Simulation summary

[HSE] 4H-silicon carbide, Taᵢ defect, 4H polytype, charge 0, spin 1/2, about C3v symmetry, nucleus: Si with 4 C at 1.86 to 2.00 Å and 1 Ta at 2.47 Å, 2.47 Å from the atom with the most spin, mean of 3 alike (remark: the isotropic part lacks core polarization): isotropic part of the ²⁹Si hyperfine tensor = 6.86 MHz, axial component b of the ²⁹Si hyperfine tensor (A∥ = a + 2b) = -1.49 MHz
[r²SCAN on HSE06 geometries] silicon, Nbᵢ defect, charge 0, spin 1/2, about C3v symmetry, nucleus: Si with 4 Si at 2.35 to 2.36 Å, 6.09 Å from the atom with the most spin, mean of 6 alike (remark: sensitive to the k-mesh; the isotropic part lacks core polarization): isotropic part of the ²⁹Si hyperfine tensor = -7.26 MHz, axial component b of the ²⁹Si hyperfine tensor (A∥ = a + 2b) = -0.57 MHz
[HSE] β-silicon nitride, P_Si–B_Si, charge -1, spin 1/2, about C1 symmetry, nucleus: Si with 4 N at 1.73 to 1.74 Å, 4.89 Å from the atom with the most spin (remark: this charge is never the stable one; the isotropic part lacks core polarization): isotropic part of the ²⁹Si hyperfine tensor = -33.3 MHz, axial component b of the ²⁹Si hyperfine tensor (A∥ = a + 2b) = -1.83 MHz
[PBEsol on HSE06 geometries] quartz (silica) [P3₂21, #154], N_O–As_Si, charge +1, spin 1/2, about C1 symmetry, nucleus: Si with 3 O at 1.59 to 1.60 Å and 1 N at 1.76 Å, 1.76 Å from the atom with the most spin (remark: the isotropic part lacks core polarization): isotropic part of the ²⁹Si hyperfine tensor = 27.7 MHz, axial component b of the ²⁹Si hyperfine tensor (A∥ = a + 2b) = -0.36 MHz